Computed values

clean Ru(0001), AlCl3 adsorbed on a full inhibitor layer of butanethiol (bound by BuSH → C4H9S* + ½ H2; 5.7 per nm²), less one molecule per cell,, in-plane cell area 1.57 nm²
functional: r2SCAN+rVV10
minimum Cl(molecule)–Ru(surface) distance: 2.55 Å
minimum Al(molecule)–Ru(surface) distance: 2.48 Å
precursor Al height relative to the top of the undisturbed layer (highest heavy atom): -4.6 Å
Q_Bader(adsorbate): -0.18 e

disordered RuO₂ on Ru(0001) with an OH density of 3.8 nm⁻² (ruthenium native-oxide model), MoCl5 adsorbed on a full inhibitor layer of acetic acid (bound by AcOH + OH* → C2H3O2* + H2O; 3.8 per nm²), in-plane cell area 1.57 nm²
functional: r2SCAN+rVV10
remark: its electronic state is in doubt; one patch of a glass that a learned potential made
minimum Cl(molecule)–Ru(surface) distance: 2.38 Å
minimum Mo(molecule)–O(surface) distance: 1.85 Å
precursor Mo height relative to the top of the undisturbed layer (highest heavy atom): -1.5 Å
Q_Bader(adsorbate): -0.26 e